Calculated properties

| compound | symmetry | system | method | remark | result |
|---|---|---|---|---|---|
| InGaAlN₃ | P2₁ | (0 0 1) face, 9.8 Å film | DFT (PBEsol) | - | mean nearest-neighbour distance 1.902 angstrom; geometric slab thickness excluding atomic radii 8.468 angstrom; shortest interatomic contact 1.792 angstrom |
| GaAl₂PAs₂ | P3m1 | (112̄0) face, 5.9 Å film | DFT (PBEsol) | - | mean nearest-neighbour distance 2.394 angstrom; geometric slab thickness excluding atomic radii 4.518 angstrom; shortest interatomic contact 2.325 angstrom |
| Fe₂CoNiB₂ | Fmm2 | (1 1 0) face, 5.3 Å film | DFT-LDA | - | mean nearest-neighbour distance 2.019 angstrom; geometric slab thickness excluding atomic radii 4.510 angstrom; shortest interatomic contact 1.955 angstrom |
| CdZnCl₄ | C2/m | 2D sheet, 1 layer | PBE+D3(BJ) | - | mean nearest-neighbour distance 2.515 angstrom; separation of the outermost nuclei along the surface normal 2.889 angstrom; length of lattice vector a 3.688 angstrom; unit cell dimension b 6.446 angstrom |
| LiCaP | P6̄2m | (101̄0) face, 12.0 Å film | DFT (PBEsol) | - | mean nearest-neighbour distance 2.675 angstrom; geometric slab thickness excluding atomic radii 10.92 angstrom; shortest interatomic contact 2.562 angstrom |
| Ta₂NbC₃ | I4/mmm | (0 0 1) face, 6.7 Å film | DFT (PBE) | - | mean nearest-neighbour distance 2.168 angstrom; geometric slab thickness excluding atomic radii 4.670 angstrom; shortest interatomic contact 2.089 angstrom |
| RuNi | C2/m | (1 0 0) face, 8.3 Å film | DFT-LDA | - | mean nearest-neighbour distance 2.504 angstrom; geometric slab thickness excluding atomic radii 6.250 angstrom; shortest interatomic contact 2.497 angstrom |
| Ga₂AsSb | - | (112̄0) slab, about 8 Å thick ({110} on the underlying cubic axes), with P for the outermost As | DFT (PBEsol) | - | mean nearest-neighbour distance 2.449 angstrom; separation of the outermost nuclei along the surface normal 7.127 angstrom; shortest interatomic distance between a substituted site and the remainder of the film 2.346 angstrom |
| Rb₂S₃ | Cmc2₁ | (1 0 0) face, 3.8 Å film | DFT (PBE) | - | mean nearest-neighbour distance 2.521 angstrom; geometric slab thickness excluding atomic radii 3.374 angstrom; shortest interatomic contact 2.089 angstrom |
| FeGaCl₆ | R3 | 2D sheet, 1 layer | rev-vdW-DF2 | doubtful: the cells may be in different spin or electronic states, so their differences needn't come from the stated change | mean nearest-neighbour distance 2.381 angstrom; separation of the outermost nuclei along the surface normal 2.737 angstrom; length of lattice vector a 6.061 angstrom |
| monoclinic InSe | - | 2D sheet, 3 layers | PBE+D3(BJ) | - | mean nearest-neighbour distance 2.683 angstrom; separation of the outermost nuclei along the surface normal 12.31 angstrom; average layer-to-layer distance 4.519 angstrom |
| Sr₂PdO₃ | Immm | (1 0 0) face, 3.6 Å film | DFT (PBE) | - | mean nearest-neighbour distance 2.150 angstrom; geometric slab thickness excluding atomic radii 2.360 angstrom; shortest interatomic contact 2.056 angstrom |
| ZrTiN₂ | R3̄m | (101̄0) face, 4.5 Å film | DFT-LDA | - | mean nearest-neighbour distance 1.981 angstrom; geometric slab thickness excluding atomic radii 3.371 angstrom; shortest interatomic contact 1.881 angstrom |
| VTiGe2 | Immm | (100) surface, 7.1 Å film | DFT (PBE) | - | mean nearest-neighbour distance 2.568 angstrom; geometric slab thickness excluding atomic radii 5.574 angstrom; shortest interatomic contact 2.471 angstrom |
| Hf2Al3 | Fdd2 | (100) surface, 9.5 Å film | DFT (r2SCAN) | - | mean nearest-neighbour distance 2.710 angstrom; geometric slab thickness excluding atomic radii 8.467 angstrom; shortest interatomic contact 2.621 angstrom |
| PtNiGeSi | Pmc2₁ | (0 1 0) face, 6.0 Å film | DFT (PBE) | - | mean nearest-neighbour distance 2.344 angstrom; geometric slab thickness excluding atomic radii 4.663 angstrom; shortest interatomic contact 2.305 angstrom |
| L10 PdPt | P4/mmm | (1 1 0) face, 9.7 Å film | DFT (r2SCAN) | - | mean nearest-neighbour distance 2.730 angstrom; geometric slab thickness excluding atomic radii 7.919 angstrom; shortest interatomic contact 2.700 angstrom |
| Hg₄ZnS₅ | R3m | (112̄0) face, 6.2 Å film | DFT (PBE) | - | mean nearest-neighbour distance 2.450 angstrom; geometric slab thickness excluding atomic radii 4.551 angstrom; shortest interatomic contact 2.278 angstrom |
| GeBi2Te4 | R3m | sheet, 1 layer | rev-vdW-DF2 | - | mean nearest-neighbour distance 3.030 angstrom; separation of the outermost nuclei along the surface normal 11.33 angstrom; length of lattice vector a 4.307 angstrom |
| BaSi | - | (001) film, about 10 Å thick, with La for the outermost Ba | DFT (PBEsol) | - | mean nearest-neighbour distance 2.832 angstrom; separation of the outermost nuclei along the surface normal 8.183 angstrom; shortest interatomic distance between a substituted site and the remainder of the film 3.065 angstrom |
| HfTi₂ | C2/m | (1 1 0) face, 11.5 Å film | DFT-LDA | - | mean nearest-neighbour distance 2.752 angstrom; geometric slab thickness excluding atomic radii 10.45 angstrom; shortest interatomic contact 2.648 angstrom |
| In | I4/mmm | (1 0 1) face, 8.1 Å film | DFT (PBEsol) | - | mean nearest-neighbour distance 3.254 angstrom; geometric slab thickness excluding atomic radii 5.305 angstrom |
| Na2Zn | I4/mcm | (101) surface, 9.0 Å film | DFT (PBE) | - | mean nearest-neighbour distance 2.911 angstrom; geometric slab thickness excluding atomic radii 7.486 angstrom; shortest interatomic contact 2.529 angstrom |
| MgTiCu₂ | P4/mmm | (1 1 0) face, 6.6 Å film | DFT (PBE) | - | mean nearest-neighbour distance 2.601 angstrom; geometric slab thickness excluding atomic radii 4.726 angstrom; shortest interatomic contact 2.527 angstrom |
| NaLaTe₂ | R3̄m | (101̄0) face, 7.9 Å film | DFT (r2SCAN) | - | mean nearest-neighbour distance 3.091 angstrom; geometric slab thickness excluding atomic radii 7.073 angstrom; shortest interatomic contact 3.017 angstrom |
| 2H-NbS₂ | - | 2D sheet, 2 layers | PBE+D3(BJ) | - | mean nearest-neighbour distance 2.467 angstrom; separation of the outermost nuclei along the surface normal 9.127 angstrom; average layer-to-layer distance 5.992 angstrom |
| Hf3ZrN4Cl4 | Cm | sheet, 2 layers | PBE+D3(BJ) | - | mean nearest-neighbour distance 2.318 angstrom; separation of the outermost nuclei along the surface normal 15.43 angstrom; average layer-to-layer distance 9.201 angstrom |
| Ta | Im-3m | (110) surface, 13.9 Å film | DFT (r2SCAN) | - | mean nearest-neighbour distance 2.806 angstrom; geometric slab thickness excluding atomic radii 11.48 angstrom; shortest interatomic contact 2.779 angstrom |
| In2Ga2AlP5 | R3m | (11-20) surface, 6.0 Å film | DFT (PBE) | - | mean nearest-neighbour distance 2.416 angstrom; geometric slab thickness excluding atomic radii 4.743 angstrom; shortest interatomic contact 2.338 angstrom |
| MnWSi2 | Amm2 | (010) surface, 9.0 Å film | DFT (PBEsol) | doubtful | mean nearest-neighbour distance 2.359 angstrom; geometric slab thickness excluding atomic radii 7.760 angstrom; shortest interatomic contact 2.311 angstrom |
| HfTe₂ | P3̄m1 | 2D sheet, 4 layers | PBE+D3(BJ) | - | mean nearest-neighbour distance 2.872 angstrom; separation of the outermost nuclei along the surface normal 23.42 angstrom; average layer-to-layer distance 6.607 angstrom |
| Ti | - | (0001) slab, about 12 Å thick, with Cu for the outermost Ti | DFT (PBEsol) | - | mean nearest-neighbour distance 2.635 angstrom; separation of the outermost nuclei along the surface normal 8.478 angstrom; shortest interatomic distance between a substituted site and the remainder of the film 2.591 angstrom |